r2SCAN run on (010)-oriented orthorhombic Zr5Co4Ni surface (Cmcm, orthorhombic) finished: surface energy γ = 1.6 J/m2
r2SCAN run on (010)-oriented orthorhombic HfTa2Si6 surface (C222, orthorhombic) finished: surface energy γ = 2.2 J/m2